{"formula": "orthorhombic RhPd3", "sg": "Pmmn, No. 59", "case": "on the lattice of RhNi3", "xc": "PBEsol+DMFT", "maximum long-time d-shell magnetic moment in the paramagnetic phase [μ_B]": 0.275, "largest instantaneous d-shell magnetic moment [μ_B]": 1.248, "ratio of the quasiparticle effective mass to the band mass": 1.232}
{"formula": "tetragonal LaRu2In2B", "sg": "P4/mmm, No. 123", "xc": "PBEsol+DMFT", "maximum long-time d-shell magnetic moment in the paramagnetic phase [μ_B]": 0.092, "largest instantaneous d-shell magnetic moment [μ_B]": 1.485, "ratio of the quasiparticle effective mass to the band mass": 1.110}
{"formula": "CaLa2RhO6", "sg": "R-3", "xc": "PBEsol+DMFT", "maximum long-time d-shell magnetic moment in the paramagnetic phase [μ_B]": 0.809, "largest instantaneous d-shell magnetic moment [μ_B]": 1.407}
{"formula": "TiMnCrO6", "sg": "P312", "case": "+3.6% shear strain between [0001] and [1-100]", "xc": "PBEsol+DMFT", "remark": "not the ground state", "maximum long-time d-shell magnetic moment in the paramagnetic phase [μ_B]": 2.867, "largest instantaneous d-shell magnetic moment [μ_B]": 3.083}